First-principles data

- BaY2O4 (Pnma): a search for surface states (r²SCAN) (remark: may differ on a face or cut of like energy) calculated band gap narrowing due to unoccupied surface states 0.35 eV, calculated in-gap extent of occupied surface states above the bulk VBM 0.20 eV, calculated total extent of surface states into the band gap 0.55 eV
- Au2CdGeSe2Te2 (C2): a search for surface states (r²SCAN+rVV10) (remark: may differ on a face or cut of like energy) calculated band gap narrowing due to unoccupied surface states 0.00 eV, calculated in-gap extent of occupied surface states above the bulk VBM 0.10 eV, calculated total extent of surface states into the band gap 0.10 eV
- Cd2MgS3 (Cmc21): a search for surface states (r²SCAN+rVV10) (remark: may differ on a face or cut of like energy) calculated band gap narrowing due to unoccupied surface states 0.00 eV, calculated in-gap extent of occupied surface states above the bulk VBM 0.06 eV, calculated total extent of surface states into the band gap 0.06 eV
- Ag2MgSnTe4 (I-42m): a search for surface states (r²SCAN+rVV10) calculated band gap narrowing due to unoccupied surface states 0.00 eV, calculated in-gap extent of occupied surface states above the bulk VBM 0.00 eV, calculated total extent of surface states into the band gap 0.00 eV
- ZrMo2O8 (C2/c): a search for surface states (r²SCAN) (remark: may differ on a face or cut of like energy) calculated band gap narrowing due to unoccupied surface states 0.00 eV, calculated in-gap extent of occupied surface states above the bulk VBM 0.12 eV, calculated total extent of surface states into the band gap 0.12 eV
- BaO3Zn2 (Immm): a search for surface states (r²SCAN) (remark: may differ on a face or cut of like energy) calculated band gap narrowing due to unoccupied surface states 0.04 eV, calculated in-gap extent of occupied surface states above the bulk VBM 0.00 eV, calculated total extent of surface states into the band gap 0.04 eV
- BaCuLaSe3 (Pnma): a search for surface states (r²SCAN) (remark: may differ on a face or cut of like energy) calculated band gap narrowing due to unoccupied surface states 0.00 eV, calculated in-gap extent of occupied surface states above the bulk VBM 0.60 eV, calculated total extent of surface states into the band gap 0.60 eV
- HgMgP4Sn2 (I-4): a search for surface states (r²SCAN+rVV10) (remark: may differ on a face or cut of like energy) calculated band gap narrowing due to unoccupied surface states 0.00 eV, calculated in-gap extent of occupied surface states above the bulk VBM 0.34 eV, calculated total extent of surface states into the band gap 0.34 eV
- wurtzite-stannite Cu2GeS4Zn: a search for surface states (r²SCAN) calculated band gap narrowing due to unoccupied surface states 0.00 eV, calculated in-gap extent of occupied surface states above the bulk VBM 0.00 eV, calculated total extent of surface states into the band gap 0.00 eV
- Ag2CdSnTe3S (Cm): a search for surface states (r²SCAN+rVV10) (remark: may differ on a face or cut of like energy; a learned potential puts a cut that couldn't be used 0.09 J/m² lower; a narrow gap among heavy atoms, without spin-orbit coupling) calculated band gap narrowing due to unoccupied surface states 0.00 eV, calculated in-gap extent of occupied surface states above the bulk VBM 0.00 eV, calculated total extent of surface states into the band gap 0.00 eV
- InSiSe3 (P-31m): a search for surface states (r²SCAN+rVV10) calculated band gap narrowing due to unoccupied surface states 0.00 eV, calculated in-gap extent of occupied surface states above the bulk VBM 0.00 eV, calculated total extent of surface states into the band gap 0.00 eV
- phenacite-type GeO4Zn2: a search for surface states (r²SCAN) (remark: may differ on a face or cut of like energy) calculated band gap narrowing due to unoccupied surface states 0.00 eV, calculated in-gap extent of occupied surface states above the bulk VBM 0.77 eV, calculated total extent of surface states into the band gap 0.77 eV
- ZnInPSe (R3m): a search for surface states (r²SCAN+rVV10) calculated band gap narrowing due to unoccupied surface states 0.00 eV, calculated in-gap extent of occupied surface states above the bulk VBM 0.00 eV, calculated total extent of surface states into the band gap 0.00 eV
- BiMg2O4 (P2221): a search for surface states (r²SCAN) calculated band gap narrowing due to unoccupied surface states 0.00 eV, calculated in-gap extent of occupied surface states above the bulk VBM 0.00 eV, calculated total extent of surface states into the band gap 0.00 eV
- GaIn3O6 (R-3): a search for surface states (r²SCAN) (remark: may differ on a face or cut of like energy) calculated band gap narrowing due to unoccupied surface states 0.19 eV, calculated in-gap extent of occupied surface states above the bulk VBM 0.87 eV, calculated total extent of surface states into the band gap 1.06 eV
- SiTe (Cmc21): a search for surface states (r²SCAN+rVV10) calculated band gap narrowing due to unoccupied surface states 0.00 eV, calculated in-gap extent of occupied surface states above the bulk VBM 0.00 eV, calculated total extent of surface states into the band gap 0.00 eV
- Ag2CdGeTe2Se2 (C2): a search for surface states (r²SCAN+rVV10) (remark: may differ on a face or cut of like energy; a narrow gap among heavy atoms, without spin-orbit coupling) calculated band gap narrowing due to unoccupied surface states 0.00 eV, calculated in-gap extent of occupied surface states above the bulk VBM 0.00 eV, calculated total extent of surface states into the band gap 0.00 eV
- Mg2SiO4 (Fd-3m): a search for surface states (r²SCAN) calculated band gap narrowing due to unoccupied surface states 0.33 eV, calculated in-gap extent of occupied surface states above the bulk VBM 1.86 eV, calculated total extent of surface states into the band gap 2.19 eV
- N2SrTi (P4/nmm): a search for surface states (r²SCAN) calculated band gap narrowing due to unoccupied surface states 0.06 eV, calculated in-gap extent of occupied surface states above the bulk VBM 0.00 eV, calculated total extent of surface states into the band gap 0.06 eV
- InGa3N4 (P-43m): a search for surface states (r²SCAN) calculated band gap narrowing due to unoccupied surface states 0.00 eV, calculated in-gap extent of occupied surface states above the bulk VBM 0.12 eV, calculated total extent of surface states into the band gap 0.12 eV
- BrCuSe3 (Pmna): a search for surface states (r²SCAN+rVV10) (remark: may differ on a face or cut of like energy) calculated band gap narrowing due to unoccupied surface states 0.01 eV, calculated in-gap extent of occupied surface states above the bulk VBM 0.00 eV, calculated total extent of surface states into the band gap 0.01 eV
- Ga4Sb2SeSn (I-42m): a search for surface states (r²SCAN+rVV10) (remark: may differ on a face or cut of like energy; a narrow gap among heavy atoms, without spin-orbit coupling) calculated band gap narrowing due to unoccupied surface states 0.00 eV, calculated in-gap extent of occupied surface states above the bulk VBM 0.00 eV, calculated total extent of surface states into the band gap 0.00 eV
- Ag3AsS4 (Pmn21): a search for surface states (r²SCAN+rVV10) calculated band gap narrowing due to unoccupied surface states 0.00 eV, calculated in-gap extent of occupied surface states above the bulk VBM 0.13 eV, calculated total extent of surface states into the band gap 0.13 eV
- CdZnTe2 (I-42d): a search for surface states (r²SCAN) (remark: may differ on a face or cut of like energy) calculated band gap narrowing due to unoccupied surface states 0.00 eV, calculated in-gap extent of occupied surface states above the bulk VBM 0.00 eV, calculated total extent of surface states into the band gap 0.00 eV